When the gas-phase reaction [Ge(NMe2)2]2 → 2 Ge(NMe2)2 is calculated with a collision-limit estimate on ωB97M-V//PBE0-D3(BJ) (remark: not checked against measurements; at the collision or kT/h limit), the upper bound on log10(k∞/s⁻¹) at 400 °C is 13.1.
When a C-for-O substitution in C-type yttria is calculated with G0W0@r²SCAN + r²SCAN relaxation energies (remark: an unsure finite-size correction; a charge may not be stable; the host's gap may be too narrow; not converged with the cell's size; not checked against measurements), the (+4/+3) CTL above the VBM is 2.80 eV.
When h-BN-like AlN with 8.33% In substitution on the cation sublattice, layers constrained to be planar (pinned to the wurtzite polymorph's (0001) surface mesh, biaxial in-plane strain of -2%, cation disorder from a single Al₄₄In₄N₄₈ SQS) is calculated with r²SCAN+rVV10 (remark: not checked against measurements), the energy relative to the wurtzite film is 641.5 meV per formula unit.
When a Pt interstitial in B-tantala is calculated with r²SCAN with HSE06 band edges (remark: a lower state may be missing; spin-orbit coupling matters here, and is left out; less sure for a partly filled d or f shell; an unsure finite-size correction; the carriers may be the host's own; a charge may not be stable; the host's gap is unsure), the (+5/+4) CTL above the VBM is 0.59 eV and the (+5/+4) CTL below the CBM is 4.15 eV.
When Zn-Hf co-doped h-BN-like AlN (16.7% Zn, 16.7% Hf of cation sites), constrained to be planar (σ = 0, single SQS configuration, Al₃₂Zn₈Hf₈N₄₈) is calculated with LDA (remark: not checked against measurements), the a-axis lattice parameter is 3.366 angstrom and the unit-cell edge c is 4.291 angstrom.
When H_i in a-Ga₂O₃ (N = 180 atoms, sample 1, EF − E_CBM = 0, with respect to ½H₂) is calculated with HSE06 (relaxed in HSE06) (remark: a learned potential made the glass; not checked against measurements), the ΔEf of the most stable configuration among the sites, q = +1 is -0.19 eV, the lowest formation energy over sites at charge -1, considering only hydride configurations at -1 is 0.27 eV and the lowest formation energy over all sites for a hydroxyl next to two trapped electrons at charge -1 is 0.00 eV.
We ran LAK with a full core hole on r²SCAN geometries on an O atom (neighbours Ga at 1.87 Å (which has 5 O), Ga at 1.88 Å (5 O), Zn at 2.01 Å (5 O)) in amorphous In-Ga-Zn oxide (In:Ga:Zn = 1:2:1) (defect-free, quenched sample 1, 1 eV broadening, energy scale calibrated to ZnO's measured peak) (remark: not checked against measurements; a learned potential made the glass) and found that its O K-edge absorption cross section at the 1st of 5 peaks is 0.76 Mb, its O K-edge XANES peak height (absolute cross section, 2nd of 5 peaks) is 0.71 Mb, its O K-edge XANES peak cross-section (peak 3 of 5) is 1.04 Mb, its oxygen K-edge X-ray absorption cross section at peak 4 of 5 is 0.58 Mb and its oxygen K-edge X-ray absorption cross section at peak 5 of 5 is 0.42 Mb.
When C14 Cu₂Cd (r2SCAN lattice parameters and atomic positions) is calculated with HSE06 + Boltzmann transport with a constant relaxation time (remark: the same calculation in r2SCAN missed its lab check on Hall coefficients for a constant mean free path), the ordinary low-field Hall coefficient RH for B ∥ a at 295 K (negative for electrons) is -2.28 ×10⁻¹⁰ m³/C, the ordinary Hall resistivity per unit field ρH/B at 295 K for weak B along c (negative for electron-like conduction) is -1.91 ×10⁻¹⁰ m³/C and the low-field ordinary Hall constant at 295 K, averaged over field directions (positive if hole-like) is -2.16 ×10⁻¹⁰ m³/C.